Sm(IO3)3·2H2O (space group No. 2)
functional: r2SCAN+rVV10
G-modulus: 19.3 GPa
Young modulus: 48.2 GPa
ν: 0.25
density: 4.96 g/cc
inverse volume compressibility: 30.0 GPa
universal anisotropy index A^U: 1.2

Au3In5Sc2 (space group No. 36)
functional: r²SCAN
Au–In nearest-neighbor distance: 2.69 Å
Sc–Au nearest-neighbor distance: 2.86 Å
Sc–In nearest-neighbor distance: 3.15 Å

F6HgKSc (space group No. 163)
functional: r²SCAN
calculated minimum direct band gap with spin-orbit coupling: 3.83 eV

Mn2SnTi (space group No. 225)
functional: r²SCAN
plasma energy ħω_p: 4.03 eV
root-mean-square Fermi velocity: 3.89 ×10⁵ m/s
ρ_0λ product: 13.7 ×10⁻¹⁶ Ω m²
transport spin polarisation: 40 %

Mn2HfTiO6 (space group R3)
functional: r2SCAN+U
n(Mn 3d) per atom summed over filled states: 5.2
centre of gravity of the occupied Mn 3d states with respect to the top of the valence band: -2.28 eV
n(Hf 5d) per atom summed over filled states: 1.8
centre of gravity of the occupied Hf 5d states with respect to the top of the valence band: -4.49 eV
n(Ti 3d) per atom summed over filled states: 1.9
centre of gravity of the occupied Ti 3d states with respect to the top of the valence band: -4.28 eV

Co2Si2Y (space group No. 139)
functional: r²SCAN
optical reflectivity R at 450 nm: 42 %
optical reflectivity R at 550 nm: 40 %
optical reflectivity R at 633 nm: 49 %
optical reflectivity R at 650 nm: 50 %

La2O9Ti3 (space group No. 176)
functional: r²SCAN
average electron effective mass: 12.00 m0

ordered CsI0.75Cl0.25 (space group No. 65)
functional: r2SCAN+rVV10
calculated energy gap: 4.3 eV